Calculated properties

Crystal, Method, Remark, n-type Schottky barrier height [eV], p-type Schottky barrier height [eV]
LaSi/β-Ga2O3 (001) metal-semiconductor junction, r2SCAN with HSE06 band edges, this method failed its lab check, -0.11, 4.30
arsenene monolayer contacted by Ir (111), r2SCAN+rVV10 with HSE06 band edges, "this method failed a lab check: a barrier's change between two contacts, against spectra", 0.917, 1.188
monolayer Sb2Te3 on Pb(111), r2SCAN+rVV10 with HSE06 band edges, "this method failed a lab check: a barrier's change between two contacts, against spectra", -0.241, 0.975
W5Si3/AlSb (110) metal-semiconductor junction, r2SCAN with HSE06 band edges, this method failed its lab check, 0.78, 0.80
FeGe/GaN (10-10) metal-semiconductor junction, r2SCAN with HSE06 band edges, this method failed its lab check, 1.09, 2.06
Co2FeAl (110) deposited on AgI (110), r2SCAN+rVV10 with HSE06 band edges, this method failed a lab check: a barrier's change between two metals on one substrate, 0.71, 1.56
Y3Ge5/c-BN (110) metal-semiconductor junction, r2SCAN with HSE06 band edges, this method failed its lab check, 2.52, 3.26
Fm-3m Rh(100) on I4/mmm Ba3In2O6(001), r2SCAN+rVV10 with HSE06 band edges, this method failed a lab check: a barrier's change between two metals on one substrate, -0.12, 2.23
TaTe4 (100) deposited on rhombohedral InSe (0001), r2SCAN+rVV10 with HSE06 band edges, this method failed a lab check: a barrier's change between two metals on one substrate, 0.13, 1.00
ZrSi2 (021) deposited on CaAgP (10-10), r2SCAN+rVV10 with HSE06 band edges, this method failed a lab check: a barrier's change between two metals on one substrate, -0.13, 0.27
SrSi/AlN (0001) metal-semiconductor junction, r2SCAN with HSE06 band edges, this method failed its lab check, 1.71, 3.90
P6/mmm YCu5(0001) on F-43m ZnTe(110), r2SCAN+rVV10 with HSE06 band edges, this method failed a lab check: a barrier's change between two metals on one substrate, 0.84, 1.20
Pd2B on ZnO(000-1), r2SCAN with HSE06 band edges, this method failed its lab check, -0.15, 2.65
NbC (100) deposited on InGaP2 (112) [zincblende (110)], r2SCAN+rVV10 with HSE06 band edges, this method failed a lab check: a barrier's change between two metals on one substrate, 0.93, 0.85
TiRe (110) deposited on MgS (100), r2SCAN+rVV10 with HSE06 band edges, this method failed a lab check: a barrier's change between two metals on one substrate, 0.43, 3.40
Ti5Ge3 on c-BN(110), r2SCAN with HSE06 band edges, this method failed its lab check, 3.21, 2.57